DFT results

monoclinic TaNO [C2/m, monoclinic] by DFT-HSE06 → shortest distance from O to its first shell of neighbours 1.908 Å, longest distance from O to its first shell of neighbours 1.973 Å
rhombohedral CsInS₂ [R3̄m, rhombohedral] by r²SCAN0 → theoretical smallest direct gap 4.003 eV
tetragonal AuZn₂Pb [P4/mmm, tetragonal] by SCAN → volume 19 Å³ per atom
Li4Ga2Al2Se3S5 [P1] by PET-MAD-S 1.6+D3(BJ) (machine-learned potential) → shear modulus (Hill average) 22.77 GPa, Young's modulus (Hill average) 58.57 GPa, Poisson's ratio (Hill average) 0.286, longitudinal speed of sound in a polycrystal 4.950 km/s, transverse speed of sound in a polycrystal 2.709 km/s, elastic Debye temperature 327.6 K
rhombohedral PtZr₂S₃Se₃ [R3, rhombohedral] by EV93 (remark: doubtful) → mean electron mass 1.24 electron masses
orthorhombic Ag₂InF₅ [Cmcm, orthorhombic] by DFT (LDA) → mean electron mass 0.46 electron masses
cubic LiBa₄Bi₃O₁₂ [Im3̄m, cubic], +1% uniaxial strain along [111] by B3PW91 → theoretical smallest direct gap 2.370 eV
BiGaO3 [R-3c] by DFT-PBEsol → mean electron mass 0.42 electron masses
triclinic Sc₂Al₃InN₆ [P1, triclinic] by PET-OMAD-S (machine-learned potential) → energy of formation -1.3 eV per atom
hexagonal MnAl₆Sn₂ [P6̄2m, hexagonal] by r²SCAN+rVV10 → density of states within about 0.2 eV of the Fermi level 0.296 states/eV per atom, spin polarisation near the Fermi level -14.61 %, largest spin moment on one atom 1.121 μB
SnZn4Se5 [I4/mmm], at 15 GPa by DFT-r2SCAN → density of states within about 0.2 eV of the Fermi level 0.183 states/eV per atom
orthorhombic HfZrCuNiSn₄ [Pmm2, orthorhombic] by DFT-PBEsol → volume 19 Å³ per atom
tetragonal ZrPd₂NiGe₂ [P4̄m2, tetragonal] by DFT-r2SCAN → volume 16 Å³ per atom
hexagonal Zn₄ScAlO₇ [P6₃/mmc, hexagonal] by DFT-PBEsol → mean electron mass 0.28 electron masses
Nb2VSiGe5 [C2] by PET-MAD-S 1.6 (machine-learned potential) → volume 15 Å³ per atom
tetragonal CuHg₂AlSe₄ [I4̄2m, tetragonal] by DFT-r2SCAN → energy of formation -0.5 eV per atom